{"formula": "Y5Ir2Bi", "sg": "I4/mcm", "case": "compare: mixture", "xc": "RPBE against the same mixture relaxed again", "RPBE energy relative to the mixture of competing phases [meV per atom]": 20}
{"formula": "La4GaTe3", "sg": "P2/c", "xc": "r²SCAN+rVV10", "magnetic moment [Bohr magnetons per atom]": 0.00}
{"formula": "CdAsP", "sg": "P41212", "case": "(001) surface", "xc": "r2SCAN meta-GGA", "surface energy per unit area [J/m^2]": 0.36}
{"formula": "tetragonal Zn2SbI", "sg": "#122", "xc": "r2SCAN meta-GGA", "mass density [g cm⁻³]": 5.08, "ΔE vs. competing phases [meV per atom]": 20, "cohesive energy [eV per atom]": 1.97}
{"formula": "infinite-layer SrFeO2", "xc": "r²SCAN+U", "enthalpy of formation [eV per atom]": -2.31}
{"formula": "trigonal BaZn2P2", "sg": "#164", "xc": "r2SCAN meta-GGA", "enthalpy of formation [eV per atom]": -0.80}
{"formula": "orthorhombic CsBeB3O6", "sg": "#33", "xc": "HSE06 hybrid DFT", "computed minimum direct energy gap [eV]": 7.21}
{"formula": "triclinic YScTe2S2", "sg": "#1", "xc": "r2SCAN meta-GGA", "compression modulus [GPa]": 44}